Formula & System & Method & Remark & Initial-state In 1s core-level shift (CLS) from the mean In binding energy in the defect-free film [eV] & Change in the atom's initial-state In 1s binding energy on introducing the defect [eV] \\
\hline
amorphous form of InGaZnO$_4$ & In atom (bonded to 5 O; to 6 O without the defect; 2.34 Å from the defect) at an O vacancy (charge +2; the missing O was bonded to 2 In and 2 Zn; nearest metals Zn at 2.1 Å, In at 2.3 Å, In at 2.4 Å, Zn at 2.6 Å and Ga at 3.2 Å) & r2SCAN & not checked against measurements; a learned potential made the glass; without the cell's charged background, about 0.2 eV higher per unit of positive charge; with the core hole its sign may differ & 0.53 & 0.43 \\